Calculations on Sc4In3N7 (R3) with HSE yield a formation energy of -1.05 eV per atom. With r²SCAN+SOC, we obtain for the Al_In defect in tetragonal In1 Mg2 Rh3 (P4/mmm, #123) (1 of 4 replaced) a density of states within about 0.4 eV of the Fermi level of 0.425 states/eV per atom. With GGA-PBEsol, we obtain for the As_Se defect (site 3 of 3) in a sheet of Pt3 S2 Se3 Te1 (1 of 9 replaced) (remark: doubtful) a work function of 5.14 eV. Calculations on hexagonal As1 Hf1 P1 Zr1 (P-6m2, #187) with r²SCAN yield a lattice constant a of 3.736 Å and a lattice constant c of 12.63 Å. Calculations on a hexagonal Al1 Mg3 Pt2 Y3(10-10) slab (P-62m, #189) (12.9-Å-thick slab) with mBEEF (remark: doubtful) yield a density of states within about 0.2 eV of the Fermi level of 0.720 states/eV per atom. With PBEsol+D3, we obtain for the neutral V_In defect (site 2 of 4) in monoclinic Cu1 In5 Se8 (C2, #5) (28-atom cell, chemical potentials of the pure elements) (remark: doubtful: it includes the strain energy of another functional's geometry) a formation energy of 3.36 eV. With r²SCAN, we obtain for the neutral O_i defect in hexagonal Bi1 C2 Hf4 Sn1 (P-6m2, #187) (32-atom cell, chemical potentials of the pure elements) (remark: doubtful) a formation energy of -2.46 eV. With vdW-DF-cx, we obtain for the (100) surface of ZrNi2Si2 (I4/mmm) (5.6 Å film) a density of states within about 0.2 eV of the Fermi level of 0.803 states/eV per atom. With DD-r²SCANH, we obtain for the Al_Cu defect in monoclinic B2 Cu1 O5 Ra1 (C2, #5) (20% Al doping) a net spin moment of the cell of 3 μB and a largest spin moment on one atom of 0.797 μB. Calculations on the (100) surface of Sr2MgIn2 (P4/mbm) (11.9 Å film) with HSE yield a density of states within about 0.2 eV of the Fermi level of 0.520 states/eV per atom. Calculations on a monoclinic Ag4 Cu1(001) slab (C2/c, #15) (4.6-Å-thick slab) with HSE (remark: doubtful: it includes the strain energy of another functional's geometry) yield a surface energy of 0.81 J/m². With GGA-PBEsol, we obtain for the Ta_W defect in trigonal Na1 O8 Rb3 W2 (P-3m1, #164) (1 of 6 replaced) a calculated widest gap near the Fermi level of 4.608 eV and a calculated gap between filled and empty levels of 0.000 eV. Calculations on the neutral V_Ta defect (site 1 of 3) in monoclinic C1 N3 Nb2 Ta6 (P2/m, #10) (24-atom cell, chemical potentials of the pure elements) with PET-OMAD-S (machine-learned potential) yield a formation energy of 4.17 eV. Calculations on the Sb_Ta defect (site 3 of 3) in rhombohedral N3 Nb1 Ta5 (R3, #146) (1 of 20 replaced) with SCAN+rVV10 yield a density of states within about 0.4 eV of the Fermi level of 0.444 states/eV per atom. With HSE, we obtain for a tetragonal Mo3 Nb2 Ti1(110) slab (P4/mmm, #123) (9.0-Å-thick slab) (remark: doubtful: it includes the strain energy of another functional's geometry) a surface energy of 2.59 J/m². Calculations on the (111) surface of Ti6CSb2 (Fm-3m) (19.1 Å film) with HSE12s yield a calculated band gap of 0.00 eV. With r²SCAN, we obtain for cubic Co1 Mn28 (I-43m, #217) (remark: doubtful) a lattice constant a of 9.132 Å. With DFT-LDA, we obtain for a monoclinic Al3 In1 Sb4(010) slab (Cm, #8) (6.6-Å-thick slab) a calculated smallest direct gap of 0.292 eV. With DFT-LDA, we obtain for hexagonal Ni3 V4 (P6/mmm, #191) (remark: doubtful: it includes the strain energy of another functional's geometry) a formation energy of -0.19 eV per atom. With DFT-LDA, we obtain for the Pb_Bi defect in rhombohedral Bi1 Na1 O6 Zr2 (R3, #146) (1 of 4 replaced) a net spin moment of the cell of 0.999 μB and a largest spin moment on one atom of 0.216 μB. Calculations on orthorhombic Ir1 Si3 Sr1 (Fmm2, #42) with r²SCAN yield a volume of 18.3 Å³ per atom. With GGA-PBEsol, we obtain for an orthorhombic Ag2 Al1 Sc2(110) slab (Cmmm, #65) (4.2-Å-thick slab) a work function of 3.52 eV. With rev-vdW-DF2, we obtain for a neutral Ag-on-Pd antisite in Ca4PdAg (P4/mmm) (24-atom cell, from the pure elements) (remark: doubtful: it includes the strain energy of another functional's geometry) a formation energy of 1.05 eV. With HSEsol+SOC, we obtain for a 2D slab of rhombohedral Br2 C1 Y2 (R-3m, #166) (3L) an electron affinity of 4.67 eV.